{"compound": "NaLi2AgIn2Ga2S8", "space_group": "C2", "method": "RS-DDH", "calculated E_gap [eV]": 3.2}
{"compound": "LaAuAsH", "space_group": "P3m1", "method": "PBEsol+D3(BJ)", "calculated E_gap [eV]": 0.3}
{"compound": "Hf5Zn", "space_group": "Cmmm", "method": "hybrid DFT (HSE06)", "calculated E_gap [eV]": 0.0}
{"compound": "Ta4NbFe", "space_group": "C2/m", "method": "HSE12s", "calculated E_gap [eV]": 0.0}
{"compound": "Sb2Te5", "space_group": "C2/m", "system": "ultrathin sheet, 2 monolayers", "method": "HISS+SOC", "calculated E_gap [eV]": 1.0}
{"compound": "Cu2RhSe4", "space_group": "P2/m", "method": "hybrid DFT (HSE06)", "calculated E_gap [eV]": 0.0}
{"compound": "Pt3Ag7", "space_group": "Pmm2", "system": "(110) slab, 9.2 Å thick", "method": "HSE12s", "calculated E_gap [eV]": 0.0}
{"compound": "Sr2Zn3O5", "system": "film with its surfaces parallel to the (010) planes, film thickness ~8 Å, plane indexed on the ordered lattice, Cd replacing the outermost Zn atoms", "method": "hybrid DFT (HSE06)", "calculated E_gap [eV]": 2.5}